| Compound | Space group | System | Functional | Remark | Result |
|---|---|---|---|---|---|
| one Mg atom on free-standing graphene with a six-atom hole (one ring) whose 6 rim atoms each carry one H | - | - | HSE06+rVV10 on r²SCAN+rVV10 geometries | the same calculation in r2SCAN+rVV10 missed its lab check | binding energy at the most stable site, relative to the free atom (positive = bound) 0.23 eV; ΔE_TS for atom permeation, referenced to the gas-phase atom 2.17 eV; energy of the most strongly bound site measured from the adatom state on the pristine sheet -0.06 eV; saddle-point energy for permeation through the sheet, relative to an adatom on the pristine sheet 2.34 eV |
| copper | Fm3̄m, no. 225 | Ag-O pair (Ag on Cu's site and interstitial O), 108-site supercell, 3.01 Å apart, sharing 3 host neighbours, O beside 6 Cu | DFT-r2SCAN | not checked against measurements | binding energy E_b (positive values indicate an attractive interaction) 0.132 eV |
| NiAl | Pm-3m | Ti-C pair (Ti on Al's site and C off-centre on a vacant Ni site), CsCl type structure, 108-site supercell, 4.54 Å apart, on lattice sites 4.75 Å apart, sharing no host neighbours, C beside 1 Ni and 4 Al | DFT-r2SCAN | not checked against measurements; the lone C has another site of nearly the same energy; may include binding to the vacancy beside C | binding energy E_b (positive values indicate an attractive interaction) 0.036 eV |
| one Cu atom adsorbed on suspended graphene with an SW(55-77) defect | - | - | HSE06+rVV10 on r²SCAN+rVV10 geometries | the same calculation in r2SCAN+rVV10 missed its lab check | binding energy at the most stable site, relative to the free atom (positive = bound) 0.65 eV; ΔE_TS for atom permeation, referenced to the gas-phase atom 4.32 eV; energy of the most strongly bound site measured from the adatom state on the pristine sheet -0.40 eV; saddle-point energy for permeation through the sheet, relative to an adatom on the pristine sheet 4.57 eV |
| one O atom on free-standing pristine graphene | - | - | HSE06-D3(BJ) on r²SCAN+rVV10 geometries | barely checked against measurements | binding energy at the most stable site (relative to the free atom, positive if bound) 1.60 eV; energy relative to ½ O2 (at its deepest site) 1.08 eV |
| copper dialuminide | I4/mcm, no. 140 | C-H pair (interstitial C and interstitial H), θ phase structure, 96-site supercell | PBEsol on rescaled r²SCAN geometries | not checked against measurements | E_b of the most stable configuration found (E_b > 0 for attraction) 0.135 eV |
| individual Na atom on a free-standing 1H-WSe₂ monolayer in which O occupies one Se site of the upper Se plane | - | - | r²SCAN+rVV10 | this method missed its lab check | binding energy at the most stable site, relative to the free atom (positive = bound) 1.28 eV; ΔE_TS for atom permeation, referenced to the gas-phase atom 4.49 eV; relative energy of the deepest site (zero: Na atom in its bulk) -0.15 eV; energy at the through-sheet saddle point with respect to bulk sodium 5.62 eV; energy of the most strongly bound site measured from the adatom state on the pristine sheet -0.48 eV; saddle-point energy for permeation through the sheet, relative to an adatom on the pristine sheet 5.29 eV |
| lone P atom on a substrate-free monolayer of hexagonal BN with one vacant N site | - | the relaxed defect's two sides differ, and one is called the upper | RPBE-D3(0) on r²SCAN+rVV10 geometries | barely checked against measurements | binding energy at the most stable site (relative to the free atom, positive if bound) 6.82 eV; energy relative to an adatom on the pristine sheet (at its deepest site) -6.68 eV |
| individual Cr atom on a free-standing 1H-WSe₂ monolayer in which O occupies one Se site of the upper Se plane | - | - | RPBE on r²SCAN+rVV10 geometries | the same calculation in r2SCAN+rVV10 missed its lab check | binding energy at the most stable site, relative to the free atom (positive = bound) 0.49 eV; ΔE_TS for atom permeation, referenced to the gas-phase atom 1.52 eV; energy of the most strongly bound site measured from the adatom state on the pristine sheet -0.08 eV; saddle-point energy for permeation through the sheet, relative to an adatom on the pristine sheet 1.92 eV |
| single Mg atom on Se-deficient freestanding monolayer InSe, one Se atom removed from the top surface | - | - | HSE06+rVV10 on r²SCAN+rVV10 geometries | the same calculation in r2SCAN+rVV10 missed its lab check; a lower state that displaces an atom of the sheet isn't counted | binding energy at the most stable site, relative to the free atom (positive = bound) 1.24 eV; energy of the most strongly bound site measured from the adatom state on the pristine sheet -1.10 eV |
| one K atom on free-standing monolayer 1H-MoSe2 with two Se vacancies, one in each face and as close as they can be | - | - | HSE06+rVV10 on r²SCAN+rVV10 geometries | the same calculation in r2SCAN+rVV10 missed its lab check | binding energy at the most stable site, relative to the free atom (positive = bound) 2.77 eV; energy of the most strongly bound site measured from the adatom state on the pristine sheet -1.19 eV |
| Zn single atom on free-standing 1L 1H-MoS₂ with three S column vacancies about one ring | - | - | RPBE on r²SCAN+rVV10 geometries | the same calculation in r2SCAN+rVV10 missed its lab check | binding energy at the most stable site, relative to the free atom (positive = bound) 1.47 eV; ΔE_TS for atom permeation, referenced to the gas-phase atom 0.74 eV; energy of the most strongly bound site measured from the adatom state on the pristine sheet -1.62 eV; saddle-point energy for permeation through the sheet, relative to an adatom on the pristine sheet 0.59 eV |
| molybdenum | Im3̄m, no. 229 | Ti-C pair (Ti on Mo's site and interstitial C), 108-site supercell, 2.19 Å apart, sharing 4 host neighbours, C beside 5 Mo | RPBE on rescaled r²SCAN geometries | not checked against measurements; the interaction reaches far, so further shells and periodic images may matter | binding energy E_b (positive values indicate an attractive interaction) 0.197 eV |
| Mn/1T-PtSe₂ monolayer with one upper-face Se monovacancy (one Mn atom, no substrate) | - | - | RPBE on r²SCAN+rVV10 geometries | the same calculation in r2SCAN+rVV10 missed its lab check | binding energy at the most stable site, relative to the free atom (positive = bound) 3.32 eV; energy of the most strongly bound site measured from the adatom state on the pristine sheet -1.89 eV |
| free-standing h-BN monolayer with one six-membered ring removed, plus one Ir adatom | - | - | rev-vdW-DF2 on r²SCAN+rVV10 geometries | the same calculation in r2SCAN+rVV10 missed its lab check | binding energy at the most stable site, relative to the free atom (positive = bound) 7.34 eV; energy of the most strongly bound site measured from the adatom state on the pristine sheet -6.34 eV |
| 1T-ZrS₂ monolayer, free-standing, with adjacent upper-face and lower-face S vacancies at minimum separation and one Cr atom | - | - | RPBE on r²SCAN+rVV10 geometries | the same calculation in r2SCAN+rVV10 missed its lab check; the empty opening is metastable | binding energy at the most stable site, relative to the free atom (positive = bound) 2.25 eV; ΔE_TS for atom permeation, referenced to the gas-phase atom -1.10 eV; energy of the most strongly bound site measured from the adatom state on the pristine sheet 0.23 eV; saddle-point energy for permeation through the sheet, relative to an adatom on the pristine sheet 1.37 eV |
| single Cu atom on suspended 1H-MoS₂ monolayer with a nearest opposite-face pair of S vacancies at 2% biaxial tension | - | - | RPBE on r²SCAN+rVV10 geometries | the same calculation in r2SCAN+rVV10 missed its lab check | binding energy at the most stable site, relative to the free atom (positive = bound) 2.28 eV; ΔE_TS for atom permeation, referenced to the gas-phase atom 0.06 eV; energy of the most strongly bound site measured from the adatom state on the pristine sheet -1.46 eV; saddle-point energy for permeation through the sheet, relative to an adatom on the pristine sheet 0.87 eV |
| single Mo atom on unsupported monolayer hexagonal BN with one B vacancy at 4% equibiaxial tensile strain | - | - | HSE06+rVV10 on r²SCAN+rVV10 geometries | the same calculation in r2SCAN+rVV10 missed its lab check | binding energy at the most stable site, relative to the free atom (positive = bound) 9.73 eV; ΔE_TS for atom permeation, referenced to the gas-phase atom -8.78 eV; energy of the most strongly bound site measured from the adatom state on the pristine sheet -9.48 eV; saddle-point energy for permeation through the sheet, relative to an adatom on the pristine sheet -8.53 eV |
| single Re atom on free-standing graphene with a V4 pore formed by removing a C atom together with its three nearest neighbours, 6 rim atoms each capped by one H | - | - | HSE06+rVV10 on r²SCAN+rVV10 geometries | the same calculation in r2SCAN+rVV10 missed its lab check; a second code binds it more weakly; a lower state that displaces an atom of the sheet isn't counted | binding energy at the most stable site, relative to the free atom (positive = bound) 1.74 eV |
| one Y atom on free-standing graphene with a trivacancy | - | - | HSE06+rVV10 on r²SCAN+rVV10 geometries | the same calculation in r2SCAN+rVV10 missed its lab check | binding energy at the most stable site, relative to the free atom (positive = bound) 7.36 eV; ΔE_TS for atom permeation, referenced to the gas-phase atom -6.65 eV; energy of the most strongly bound site measured from the adatom state on the pristine sheet -5.67 eV; saddle-point energy for permeation through the sheet, relative to an adatom on the pristine sheet -4.95 eV |
| one Au atom on free-standing monolayer 1T-SnS2 with two S vacancies, one in each face and as close as they can be | - | - | r²SCAN+rVV10 | this method missed its lab check | binding energy at the most stable site, relative to the free atom (positive = bound) 3.00 eV; ΔE_TS for atom permeation, referenced to the gas-phase atom -2.12 eV; relative energy of the deepest site (zero: Au atom in its bulk) 0.81 eV; energy at the through-sheet saddle point with respect to bulk gold 1.69 eV; energy of the most strongly bound site measured from the adatom state on the pristine sheet -1.11 eV; saddle-point energy for permeation through the sheet, relative to an adatom on the pristine sheet -0.23 eV |
| lone Sr atom on a substrate-free h-BN monolayer having a single vacancy at an B site | - | - | HSE06+rVV10 on r²SCAN+rVV10 geometries | the same calculation in r2SCAN+rVV10 missed its lab check | binding energy at the most stable site, relative to the free atom (positive = bound) 6.76 eV; ΔE_TS for atom permeation, referenced to the gas-phase atom -1.96 eV; energy of the most strongly bound site measured from the adatom state on the pristine sheet -6.52 eV; saddle-point energy for permeation through the sheet, relative to an adatom on the pristine sheet -1.73 eV |
| lone zirconium atom on a free-standing one-layer 1H-WS₂ membrane with one missing S atom in the top face | - | - | HSE06+rVV10 on r²SCAN+rVV10 geometries | the same calculation in r2SCAN+rVV10 missed its lab check | binding energy at the most stable site, relative to the free atom (positive = bound) 6.73 eV; ΔE_TS for atom permeation, referenced to the gas-phase atom 0.19 eV; energy of the most strongly bound site measured from the adatom state on the pristine sheet -4.39 eV; saddle-point energy for permeation through the sheet, relative to an adatom on the pristine sheet 2.54 eV |
| one Pd atom on free-standing monolayer 1H-MoS₂ with one S vacancy in the top face, under 2% biaxial tensile strain | - | - | r²SCAN+rVV10 | this method missed its lab check | binding energy at the most stable site, relative to the free atom (positive = bound) 4.71 eV; ΔE_TS for atom permeation, referenced to the gas-phase atom 0.25 eV; relative energy of the deepest site (zero: Pd atom in its bulk) -0.27 eV; energy at the through-sheet saddle point with respect to bulk palladium 4.68 eV; energy of the most strongly bound site measured from the adatom state on the pristine sheet -1.94 eV; saddle-point energy for permeation through the sheet, relative to an adatom on the pristine sheet 3.02 eV |
| single nickel adatom on suspended monolayer HfS₂ (1T polytype) without defects | - | - | rev-vdW-DF2 on r²SCAN+rVV10 geometries | the same calculation in r2SCAN+rVV10 missed its lab check | binding energy at the most stable site, relative to the free atom (positive = bound) 4.44 eV; ΔE_TS for atom permeation, referenced to the gas-phase atom -2.06 eV |
| RuAl | Pm-3m | O-O pair (interstitial O), CsCl type structure, 108-site supercell, 2.38 Å apart, sharing 1 host neighbour, each O beside 2 Al and 2 Ru | RPBE on rescaled r²SCAN geometries | not checked against measurements; the interaction reaches far, so further shells and periodic images may matter | binding energy E_b (positive values indicate an attractive interaction) -0.211 eV |
| lone Pt atom on a free-standing graphene membrane with a divacancy, 4 of its perimeter carbon atoms being replaced by O | - | - | HSE06+rVV10 on r²SCAN+rVV10 geometries | the same calculation in r2SCAN+rVV10 missed its lab check | binding energy at the most stable site, relative to the free atom (positive = bound) 2.45 eV; ΔE_TS for atom permeation, referenced to the gas-phase atom 0.44 eV; energy of the most strongly bound site measured from the adatom state on the pristine sheet -0.85 eV; saddle-point energy for permeation through the sheet, relative to an adatom on the pristine sheet 2.04 eV |
| tantalum | Im3̄m, no. 229 | H-N pair (interstitial H and interstitial N), 108-site supercell | DFT-r2SCAN | not checked against measurements | E_b of the most stable configuration found (E_b > 0 for attraction) 0.055 eV |
| one molybdenum atom on free-standing graphene with a six-atom hole (one ring) whose 6 rim atoms are replaced by nitrogen | - | - | HSE06+rVV10 on r²SCAN+rVV10 geometries | the same calculation in r2SCAN+rVV10 missed its lab check | binding energy at the most stable site, relative to the free atom (positive = bound) 4.95 eV; energy of the most strongly bound site measured from the adatom state on the pristine sheet -4.68 eV |
| one In atom on suspended single-layer 1H-MoS₂ with a pair of neighbouring V_S in the upper face | - | - | r²SCAN+rVV10 | this method missed its lab check | binding energy at the most stable site, relative to the free atom (positive = bound) 2.63 eV; ΔE_TS for atom permeation, referenced to the gas-phase atom 2.19 eV; relative energy of the deepest site (zero: In atom in its bulk) 0.01 eV; energy at the through-sheet saddle point with respect to bulk indium 4.83 eV; energy of the most strongly bound site measured from the adatom state on the pristine sheet -1.23 eV; saddle-point energy for permeation through the sheet, relative to an adatom on the pristine sheet 3.59 eV |
| single Nb adatom on free-standing monolayer h-BN with an H-terminated six-atom ring vacancy (6 rim atoms, one H each) | - | - | HSE06+rVV10 on r²SCAN+rVV10 geometries | the same calculation in r2SCAN+rVV10 missed its lab check | binding energy at the most stable site, relative to the free atom (positive = bound) 1.27 eV; ΔE_TS for atom permeation, referenced to the gas-phase atom -0.68 eV; energy of the most strongly bound site measured from the adatom state on the pristine sheet -0.35 eV; saddle-point energy for permeation through the sheet, relative to an adatom on the pristine sheet 0.24 eV |
| one Sn atom on suspended single-layer 1H-MoS₂ with a pair of neighbouring V_S in the upper face | - | - | RPBE on r²SCAN+rVV10 geometries | the same calculation in r2SCAN+rVV10 missed its lab check | binding energy at the most stable site, relative to the free atom (positive = bound) 2.50 eV; ΔE_TS for atom permeation, referenced to the gas-phase atom 2.54 eV; energy of the most strongly bound site measured from the adatom state on the pristine sheet -1.87 eV; saddle-point energy for permeation through the sheet, relative to an adatom on the pristine sheet 3.18 eV |